* KCaRu4As4 [P4/mmm]: DFT-r2SCAN formation energy -0.62 eV atom⁻¹
* Mn$_{2}$LiO$_{4}$ [Imma]: r2SCAN+U max. atomic moment 3.33 μB, saturation magnetization 0.00 T, ferromagnetic stabilization energy relative to the lowest competing magnetic order -10 meV per magnetic atom
* LuF$_{3}$ [R-3c]: r2SCAN+rVV10 formation energy -4.32 eV atom⁻¹; vs measured: LuF3 (orthorhombic, Pnma): formation enthalpy -1701 kJ/mol
* CuRbO$_{2}$ [Cmcm]: DFT-r2SCAN calculated density 3.87 g/cm^3, formation energy with respect to competing phases -95 meV atom⁻¹, crystal binding energy relative to isolated atoms 3.72 eV atom⁻¹